First-principles data

formula  symmetry  case  functional  remark  result
reaction Mo(N(CH3)2)2* → Mo(CH3NCH2)(N(CH3)2)* + H* on Mo(110)  -  -  rev-vdW-DF2  this method puts whole depositions too far uphill  reaction energy (each species adsorbed separately) -0.77 eV
gaseous TaO2  -  name: tantalum dioxide  ωB97X-D3(BJ)  -  Hirshfeld charge on the Ta atom 0.81 e; Hirshfeld charge on each O atom -0.41 e; Hirshfeld spin population on the Ta atom 1.03; Hirshfeld spin population on each O atom -0.01
an intermediate of the gas-phase ligand exchange ScBr3 + AlCl3 → ScBr2Cl + AlBrCl2  -  singlet, with both the old and the new bonds  PW6B95-D3(BJ)//ωB97X-D3(BJ)  not checked against measurements  enthalpy at 298 K relative to the separated reactants -159.4 kJ/mol
loss of one H atom from adsorbed CH₃NH to the Si/Ti-terminated Ti₅Si₃(0001) surface, leaving CH₂NH* and H*  -  -  harmonic transition-state theory on optB88-vdW//rev-vdW-DF2  the same calculation in rev-vdW-DF2 missed its lab check on barriers; the program warned about an electronic state  log10 of the forward rate constant in s⁻¹ (200 °C) 4.8; log10 of the forward rate constant in s⁻¹ (300 °C) 6.1; log10 of the forward rate constant in s⁻¹ (400 °C) 7.1; log10 of the backward rate constant in s⁻¹ (300 °C, per site at unit coverages) -2.1
near-interfacial V_O in an amorphous HfO₂/In₃GaZn₂O₈ bilayer, both layers amorphous  -  at a depth of 6.4 Å in amorphous In₃GaZn₂O₈ from interface 1, with 1 Ga, 2 In and 1 Zn nearest neighbors  DFT-HSE06  one site in one model  net spin moment (charge state 0) 0.00 μB; shortest distance across the vacancy, Ga-In (charge state 0) 2.56 Å
gaseous tetrachlorooxomolybdenum (MoOCl4)  -  Mo atom (bonded to O and 4 Cl), isolated molecule  RPBE ΔSCF on r2SCAN+rVV10 geometries  its lab check passed, but lacked some of these elements; functionals disagree widely; less sure for a transition metal in a compound  core-level Mo 3d5/2 binding-energy shift (relative to Mo bonded to 6 C in gaseous hexacarbonylmolybdenum) 4.85 eV
F_O in low-density a-InGaZnO₄ (5.24 g/cm³)  -  where the host O had one 1.82 Å bond to Ga and two bonds to In of 2.15 and 2.19 Å  DFT-HSE06  a learned potential made the glass; not checked against measurements; one site in one model; includes a lasting rearrangement of the glass  transition level below conduction band (+1/-1) -0.61 eV
α-quartz SiO₂  -  B incorporated on the Si sublattice complexed with a vacant O site, charge 0, spin 1/2, about C1 symmetry, nucleus: O with 1 B at 1.37 Å and 1 Si at 1.62 Å, 4.02 Å from the atom with the most spin  r2SCAN on HSE06 geometries  in a test radical the isotropic part was over 25% off the all-electron value  isotropic ¹⁷O hyperfine coupling a -4.55 MHz; axial ¹⁷O hyperfine coupling b (A∥ = a + 2b) -0.77 MHz
second transition state in the aqueous cleavage of the Si-C bond of Si(OH)3-CH2SiH3 (a cluster model of SiC or SiCO) by HF2⁻  -  1 further explicit water, etchant at 1 mol/L, associative path; at this point: Si-C breaks and H transfer  B3LYP-D4/C-PCM  -  Si-C distance (bond to the leaving group) 2.583 Å; magnitude of the imaginary frequency 545 cm-1
BaPd₂Sb₂  #129  after r2SCAN structural relaxation  PBEsol + Boltzmann transport with a constant relaxation time  the same calculation in r2SCAN missed its lab check on Hall coefficients for a constant mean free path; so anisotropic that a polycrystal's value can lie far from the mean  ordinary weak-field Hall coefficient at 295 K (negative if electron-like) (field along a) 3.52 ×10⁻¹⁰ m³/C; ordinary weak-field Hall coefficient at 295 K (negative if electron-like) (field along c) -1.74 ×10⁻¹⁰ m³/C; ordinary weak-field Hall coefficient at 295 K (negative if electron-like) (averaged over directions) 1.76 ×10⁻¹⁰ m³/C
the gas-phase dissociation CuCl(thf)⁺ → CuCl + THF⁺  -  thf: tetrahydrofuran  ωB97M-V//ωB97X-D3(BJ)  not checked against measurements; the double hybrid and the other functionals disagree  dissociation energy at 0 K 2.14 eV
Cu₃Sn  #194  (0001) single crystal, transport along [112̄0], fully diffuse surface scattering (p = 0)  r2SCAN + a Boltzmann size-effect model  not checked against measurements; its bulk resistivity comes from a calculation that missed its lab check  thin-film resistivity at 295 K (5 nm thick) 14.0 μΩ cm; thin-film resistivity at 295 K (10 nm thick) 11.2 μΩ cm; thin-film resistivity at 295 K (20 nm thick) 9.49 μΩ cm